Within r2SCAN meta-GGA, U2AsP (space group R-3m) is found to have a reaction exothermicity with solid iron of 0.00 eV atom⁻¹ and a first-stage gravimetric Fe uptake capacity of 0.0 %.
orthorhombic MoCoB (space group Pnma, no. 62) was studied in r2SCAN meta-GGA, where its reaction exothermicity with solid iron equals 0.44 eV atom⁻¹ and its first-stage gravimetric Fe uptake capacity equals 16.9 %.